When cubic SrF2(111) deposited on cubic GaAs(111)B, fit 2 is calculated with r2SCAN+rVV10 with HSE06 band edges, the barrier height for holes going from SrF2 to GaAs is -5.43 eV and the barrier height for electrons going from GaAs to SrF2 is 2.33 eV.

We ran r2SCAN meta-GGA on In in Ni at 850 K and found that its Gibbs free energy of grain boundary segregation is -0.734 eV, its segregation energy at the most favourable site is -1.08 eV and its change in crystal volume due to one solute atom is 8.68 Å3.

When monoclinic Pt5Se4(001) on top of cubic GaN(110) is calculated with r2SCAN+rVV10 (remark: this method failed a lab check: work of separation), the ideal work of separation is 1.23 J/m^2.

We ran r2SCAN+rVV10 with HSE06 band edges on hexagonal V2AlC(0001)/monoclinic TiS3(001) (remark: this method failed a lab check: a barrier's change between two metals on one substrate) and found that its Schottky barrier height for electrons is 0.0576 eV and its Schottky barrier height for holes is 1.03 eV.

We ran r2SCAN+rVV10 with HSE06 band edges on monoclinic PbTi3O7(100) deposited on monoclinic LaTaO4(001) and found that its barrier height for holes going from PbTi3O7 to LaTaO4 is 1.01 eV and its barrier height for electrons going from LaTaO4 to PbTi3O7 is -0.707 eV.

We ran r2SCAN+rVV10 on cubic CaO(100) on top of cubic BaTe(100), fit 2 and found that its ideal work of separation is 0.421 J/m^2, its shortest interfacial contact distance is 2.86 angstrom and its interface dipole is -0.779 eV.

We ran r2SCAN+rVV10 with HSE06 band edges on orthorhombic YSi(111)/orthorhombic Bi2TeO5(100), fit 2 (remark: this method failed a lab check: a barrier's change between two metals on one substrate) and found that its Schottky barrier height for electrons is 0.295 eV and its Schottky barrier height for holes is 2.79 eV.

When rhombohedral BaSiF6(11-20) on top of TiSi2-type RuAl2(001) is calculated with r2SCAN+rVV10, the ideal work of separation is 0.412 J/m^2, the shortest interfacial contact distance is 2.43 angstrom and the interface dipole is -0.551 eV.